Simulation summary

Crystal & System & Functional & Remark & Rh 3d5/2 core-level binding energy relative to EF (calibrated against one experimental peak) [eV] & Rh 3d5/2 binding energy shift relative to the substrate peak [eV] \\
\hline
adsorbate-free Rh (111) facet & surface Rh atom (bonded to 9 Rh, and to N of the adsorbate; 0.1 Å above the adsorbate-free surface's top heavy atom) beside intact adsorbed tBuNH2, at a coverage of 1.01/nm² & PBEsol ΔSCF on r2SCAN+rVV10 geometries & its lab check passed, but had no case like this & 307.10 & -0.12 \\